gas-phase dissociative electron attachment e⁻ + ZrCpMe3 → ZrCpMe2 + CH3⁻ by ωB97M-V//ωB97X-D3(BJ) (remark: not checked against measurements) → thermochemical threshold at 0 K 3.04 eV
Ir in Fm-3m, under a constant hydrostatic pressure of 4 GPa, in tension along [111], other stresses relaxed, stress and strain counted from the hydrostatic state by r2SCAN meta-GGA → [1-10] lateral strain at a longitudinal tensile strain of 1% -0.2 %, [1-10] lateral strain at a longitudinal tensile strain of 2.5% -0.5 %, [1-10] lateral strain at a longitudinal tensile strain of 5% -0.9 %, [1-10] lateral strain at a longitudinal tensile strain of 7.5% -1.2 %
the aqueous cleavage of the Si-N bond of Si(NH2)3-N(CH3)2 (a cluster model of SiCN) by OH⁻, 3 further explicit waters, etchant at 1 mol/L, associative path by r²SCAN-D4/SMD//B3LYP-D4 (remark: this method missed its lab check; ωB97M-V's Si-N barriers are far below those from measured etch rates) → activation free energy at 25 °C (largest rise from the reactants or any earlier minimum) 58.9 kJ/mol, log10 k (Eyring, per bond, k in s⁻¹, 25 °C, 1 M etchant) 2.5
4H-SiC in P6_3mc, No. 186, B_i, global-minimum configuration found for each charge state by HSE06 hybrid DFT (remark: not checked against measurements) → change in defect formation energy at -1.5% volumetric strain under hydrostatic deformation, charge state +3, Fermi level at the VBM 33 meV, change in defect formation energy at +1.5% volumetric strain under hydrostatic deformation, charge state +3, Fermi level at the VBM -34 meV, strain-induced shift in formation energy under -2% in-plane biaxial strain on (001), q = +3, EF = E_VBM 338 meV, strain-induced shift in formation energy under +2% in-plane biaxial strain on (001), q = +3, EF = E_VBM 169 meV, change in defect formation energy at -1% strain under uniaxial stress along [100], charge state +3, Fermi level at the VBM 222 meV, change in defect formation energy at +1% strain under uniaxial stress along [100], charge state +3, Fermi level at the VBM 88 meV
near-interface Si dangling bond with three O neighbours in SiO2 on the polar 4H-SiC surfaces, 4.6 Å into the amorphous SiO2 from interface 1, the Si face, (0001), of 4H-SiC against SiO2, total charge 0, reaction: Si-Cl + H2O → Si-OH + HCl by r²SCAN + transition-state theory with a kT/h prefactor (remark: one path at one site in one model; an end point may not be fully relaxed; a higher saddle may be missing; not checked against measurements) → common logarithm of the forward rate coefficient in s⁻¹, with zero-point correction, at 125 °C -3.9, common logarithm of the forward rate coefficient in s⁻¹, with zero-point correction, at 400 °C 3.2
reaction cyclo[C(CH3)(SiCl2)CHCHCHCH]* → (MeCp)* + SiCl2* on Si-terminated ZrSi2(021) (axes c < a < b) by rev-vdW-DF2 (remark: not checked against measurements) → reaction energy relative to isolated adsorbed species, without coadsorbate interactions -0.54 eV
fourth intermediate in the aqueous cleavage of the Si-O bond of Si(NH2)3-OSiH3 (a cluster model of silicon oxynitride) by water, 3 further explicit waters, in pure water, associative path; at this point: adduct by B3LYP-D4/C-PCM → length of the Si–O bond to the leaving group 1.756 Å
diamond cubic Si in Fd-3m, Mn on Si's site, charge -2, spin 5/2, about Td symmetry, nucleus: Si with 4 Si at 2.34 to 2.36 Å, 5.96 Å from the atom with the most spin, mean of 12 alike by r²SCAN on HSE06 geometries → integrated spin magnetization in the atom's Voronoi volume 0.013 electrons
bare W(110) slab, surface W atom (bonded to 10 W, and to Hf of the adsorbate; level with the adsorbate-free surface's top heavy atom) beside the adsorbed product of the step Hf(NMe2)4 → Hf(NMe2)3* + NMe2*, coverage = 0.88/nm2 by r²SCAN ΔSCF on r²SCAN+rVV10 geometries (remark: its lab check passed, but had no case like this; the product may have lower forms) → BE(W 4f7/2) relative to the Fermi edge with single-line experimental calibration 30.89 eV, ΔBE(W 4f7/2) vs. the substrate peak -0.50 eV, ΔBE_initial(W 4f7/2) vs. substrate peak -0.41 eV, final-state component of the W 4f7/2 CLS (referenced to the substrate line) -0.09 eV
Al-site Co at the symmetric tilt grain boundary with (112) boundary plane and [1-10] tilt axis in θ-CuAl2, one solute per 0.83 nm² of boundary area by DFT (PBEsol) (remark: not checked against measurements; a lower, rearranged form isn't counted; the fracture surfaces are metastable) → Δ(2γ_int) per solute atom in the Rice-Wang model, solute at its most stable site on either fracture surface (negative = embrittling) -0.03 eV
Fe-doped Σ9 (114)[1-10] symmetric tilt grain boundary in bcc Mo, one solute per 0.84 nm² of boundary area by r2SCAN meta-GGA (remark: not checked against measurements) → segregation energy to the free surface, referenced to a substitutional solute in bulk Mo, without solute migration to another surface site after cleavage (negative favours segregation) -0.81 eV
surface reaction Al(CH3)3* + TiCl4* ⟶ Al(CH3)3Cl* + TiCl3* on the Al-terminated Al3Ti(110) slab by optB88-vdW//rev-vdW-DF2 (remark: this method puts whole depositions too far uphill) → reaction energy relative to isolated adsorbed species, without coadsorbate interactions 0.54 eV
H2/α-Al2O3(0001) adsorption system, bare surface, molecularly adsorbed at 0.73 per nm² by r²SCAN+rVV10 → d_min(H_ads-Al_surf) 2.10 Å, maximum change in H–H bond length upon adsorption 0.014 Å
amorphous InGaZnO4 of low density (5.53 g/cm³), O atom (neighbours Zn at 1.96 Å (which has 4 O), Zn at 2.05 Å (4 O), In at 2.19 Å (6 O), In at 2.51 Å (5 O); 3.38 Å from the defect) at an O vacancy (charge +1; the missing O was bonded to 3 In; nearest metals In at 1.9 Å, In at 2.0 Å, In at 2.6 Å, Ga at 2.9 Å and In at 3.1 Å) by r2SCAN meta-GGA (remark: not checked against measurements; a learned potential made the glass; this form is never the stable one in HSE06) → Fermi contact coupling A_iso of ¹⁷O -64.4 MHz, ¹⁷O hyperfine principal value (smallest in magnitude) -50.2 MHz, ¹⁷O hyperfine coupling Ayy (intermediate-magnitude principal value) -50.4 MHz, principal ¹⁷O HFCC (largest in magnitude) -92.5 MHz
gas-phase reaction MoO2Br2 + Si(OCH3)(OSiH3)3 → MoO2(OSi(OSiH3)3)Br + CH3Br, second reactant: a molecular model of a methoxy group; surface modeled: silica by ωB97M-V//ωB97X-D3(BJ) (remark: not checked against measurements) → enthalpy change of the reaction at 298 K -29.3 kJ/mol, free enthalpy of reaction ΔrG at 100 °C and 1 bar -13.6 kJ/mol, free enthalpy of reaction ΔrG at 200 °C and 1 bar -9.8 kJ/mol, free enthalpy of reaction ΔrG at 300 °C and 1 bar -6.0 kJ/mol, free enthalpy of reaction ΔrG at 400 °C and 1 bar -2.4 kJ/mol
gaseous PFCl2, name: dichlorofluorophosphine by ωB97X-D3(BJ) → harmonic wavenumber of normal mode 1 of 6 in order of increasing frequency 202 1/cm, harmonic wavenumber of normal mode 2 of 6 in order of increasing frequency 271 1/cm, harmonic wavenumber of normal mode 3 of 6 in order of increasing frequency 333 1/cm, harmonic wavenumber of normal mode 4 of 6 in order of increasing frequency 533 1/cm, harmonic wavenumber of normal mode 5 of 6 in order of increasing frequency 551 1/cm, harmonic wavenumber of normal mode 6 of 6 in order of increasing frequency 855 1/cm
substitutional F at the O site in a-InGaZnO with In:Ga:Zn = 3:2:1, O site originally coordinated by Zn (2.01 Å) and two In (2.04 and 2.10 Å) by HSE06 (relaxed in HSE06) (remark: a learned potential made the glass; not checked against measurements; one site in one model) → reaction energy ΔE for V_O (charge 0) + ½F2 → filled site (charge +1) with EF at the conduction band minimum (negative if favourable) -4.11 eV, reaction energy ΔE for V_O (charge +2) + ½F2 → filled site (charge +1) with EF at the conduction band minimum (negative if favourable) -4.08 eV
B2 NiAl in Pm-3m, No. 221, Re_Ni by r2SCAN meta-GGA (remark: not checked against measurements) → relaxation volume 6.2 Å3, slope of the defect formation energy versus biaxial strain in the (001) plane (tensile positive) -49 meV/%, strain derivative of the defect formation energy under uniaxial tension along [100] -15 meV/%
dissociation of adsorbed HCOOH into adsorbed HCOO and H on CO-precovered Rh(111) (9.9 CO per nm²), in-plane cell area 1.01 nm² by optB88-vdW//rev-vdW-DF2 (remark: the same calculation in rev-vdW-DF2 missed its lab check on clean surfaces' barriers; the barrier may be too high, as the path starts above the reactants' lowest state; the clean surface's value is doubtful) → TS energy shift, covered minus clean surface, gas-referenced 0.36 eV
columnar-ordered Mg-substituted wurtzite ZnO (Mg on 50% of cation sites, filled columns parallel to the c axis), σ = 0, Zn24Mg24O48 cell, uniform +P → layered hexagonal → −P switching by DFT-LDA → switched charge density along c divided by two (Ps) 82.8 μC/cm²
In1 Lu1 Rh1 in Pnma, No. 62, r²SCAN geometry, b < a < c setting by HSE06 + Boltzmann transport with a constant relaxation time (remark: the same calculation in r2SCAN missed its lab check on Hall coefficients for a constant mean free path; so anisotropic that a polycrystal's value can lie far from the mean) → initial slope dρ_H/dB of the ordinary Hall resistivity for B ∥ a at 295 K (negative if electron-like) 4.05 ×10⁻¹⁰ m³/C, normal Hall coefficient at 295 K (low field along b, negative for n-type conduction) 6.62 ×10⁻¹⁰ m³/C, RH (ordinary, B → 0, B ∥ c, T = 295 K, negative if electron-like) 3.04 ×10⁻¹⁰ m³/C, ordinary ⟨RH⟩ (295 K, B → 0, orientation average) 4.57 ×10⁻¹⁰ m³/C
amorphous SiO2 with 4.1 OH per nm², band of the scissor of CH2 bonded to two C (mixed with the antisymmetric deformation of CH3 bonded to C; one mode per cell) at the reacting site after the step O-H* + Si(nPr)Cl3 → O-Si(nPr)Cl2* + HCl, 1.5 nm² cell by DFT (PBEsol) (remark: not checked against measurements; one small patch, and a learned potential made the glass; the product may have lower forms) → integrated IR absorption intensity per cell, polarised along the surface normal 0.3 km/mol
interstitial Co in porous organosilicate glass (SiCOH) (methyl:Si ratio 2:3), q = +1 e, Fermi level in mid-gap, arithmetic mean over the global-minimum sites of the cells by PBEsol on r²SCAN geometries (remark: not checked against measurements; the glass is a bond-switching model) → formation energy in the Co-rich limit (bulk Co reference) 3.68 eV, solution energy relative to a free cobalt atom -2.14 eV
CH3CHCH adsorbed on the Al-terminated RuAl(100) surface by r²SCAN+rVV10//rev-vdW-DF2 (remark: the same calculation in rev-vdW-DF2 missed its lab check) → ΔE_form (ref. CH4(g) and H2(g)) 3.07 eV
B_Se defect in a free-standing InSe monolayer by HSE06 hybrid DFT (remark: a lower bound, as the guest's own compounds aren't counted; not checked against measurements) → neutral-state formation energy at In-rich chemical potentials, with alpha-phase boron as the B source 3.44 eV, neutral-state formation energy at Se-rich chemical potentials, with alpha-phase boron as the B source 4.73 eV
amorphous HfO2 with 6.7 OH/nm², reaction O-H* + HfCl4 → O-HfCl3* + HCl at a full inhibitor layer of aniline (bound by aniline + OH* → C6H6N* + H2O; 4.2 per nm²), surface cell area 1.19 nm², p = 10 Pa by transition-state theory on r²SCAN+rVV10 (remark: not checked against measurements; one patch of a glass that a learned potential made; with estimated vibrations) → log10 k_des (k_des in s⁻¹) for the gaseous product at 250 °C 12.5, log10 of the reaction probability per impingement at T = 250 °C -10.9
δ-Ni2Si(100) (axes b < a < c), Ni-terminated, with an atomic F adlayer, in-plane cell area 1.05 nm² by rev-vdW-DF2 (remark: not checked against measurements; the surface itself rearranges; at best metastable in rev-vdW-DF2; may be far too high, as forms that rebuild the surface were set aside) → E_f per adsorbate at 13.4 nm⁻² (average, referenced to F2(g)) -3.18 eV
the aqueous equilibrium [Zn(H2O)6]²⁺ + C2H3O3⁻ ⇌ [Zn(C2H3O3)(H2O)4]⁺ + 2 H2O, ligand, in any protonation state: glycolate by DLPNO-CCSD(T)/CBS//B3LYP-D4 plus ωB97M-V/SMD solvation with no outer waters (remark: the same calculation in ωB97M-V/SMD missed its lab check; the method's mean absolute error on like measurements is 9.5 log units) → log10 of the stability constant at 25 °C 6.9
product complex of the gas-phase protolysis Hf(N(CH3)2)4 + HCl → Hf(N(CH3)2)3Cl + HN(CH3)2, spin-zero state by PBE0-D3(BJ)//ωB97X-D3(BJ) (remark: not checked against measurements) → enthalpy minus the summed enthalpies of the isolated reactants, all at 298 K -179.0 kJ/mol
bare (001) face of GaAs with the β-type centered (4×4) reconstruction, reaction Al(CH3)3(g) → Al(CH3)2* + CH3* (dissociative adsorption) at the two atoms of one dimer (bare As and bare As), site: central dimer of a block, cell area: 1.28 nm² by RPBE//r²SCAN+rVV10 (remark: not checked against measurements) → adsorption energy before reaction (negative if bound) 0.12 eV, ΔE_rxn from the separated reactants to the product 0.08 eV
Ga1 N1 in P6_3mc, No. 186, growth-type intrinsic stacking fault (I1) on (0001), 2% biaxial tensile strain in the plane by LDA on r²SCAN geometries → electron potential-energy step across the fault, towards the cation face -0.117 eV
O_i in an Pt(111)/a-SiO2/Pt(111) stack, 1.0 Å from the outermost electrode layer at interface 2, areal density 9.9×10¹³ cm⁻² by HSE06 hybrid DFT (remark: one site in one model; run without spin) → Bader electron transfer from the defect to the electrode -0.74, qB(O), the net Bader charge -0.76 e